We ran transition-state theory on rev-vdW-DF2//r2SCAN+rVV10 on the reaction HfCpCl3 → Hf(C5H5)Cl2* + Cl* (HfCpCl3 = trichloro(cyclopentadienyl)hafnium) at a full inhibitor layer of acetic acid (bound by AcOH → C2H3O2* + ½ H2; 7.4 per nm²), less one molecule per cell, on bare (110) face of tungsten (1.48 nm² slab cell, gas phase at 10 Pa) (remark: not checked against measurements; a product has no bond to the surface, and might desorb; its electronic state is in doubt; the inhibitors move aside, over an unknown barrier; the product can fall back, so it assumes a further step that takes 1 s; with estimated vibrations) and found that its log10 of the net rate per site in s⁻¹ at 150 °C, ignoring competing reactions is -33.2, its log10 of the net rate per site in s⁻¹ at 250 °C, ignoring competing reactions is -29.7 and its log10 of the net rate per site in s⁻¹ at 350 °C, ignoring competing reactions is -27.3.
When the reaction O-[C4H12NSi]* + HfCp2Cl2 → O-Hf(C5H5)2Cl* + [C4H12NSi]Cl (HfCp2Cl2 = dichlorobis(cyclopentadienyl)hafnium) at a full inhibitor layer of bis(dimethylamino)dimethylsilane (bound by SiMe2(NMe2)2 + H* → SiC4H12N* + C2H7N; 1.7 per nm²), less one molecule per cell, on amorphous HfO2 surface with an OH density of 6.7 nm⁻² (1.19 nm² slab cell, gas phase at 10 Pa) is calculated with transition-state theory on ωB97M-V//r2SCAN+rVV10 (remark: not checked against measurements; an unconfirmed saddle; one patch of a glass that a learned potential made; with estimated vibrations), the log10 of the net rate per site in s⁻¹ at 150 °C, ignoring competing reactions is -14.7, the log10 of the net rate per site in s⁻¹ at 250 °C, ignoring competing reactions is -10.0 and the log10 of the net rate per site in s⁻¹ at 350 °C, ignoring competing reactions is -8.4.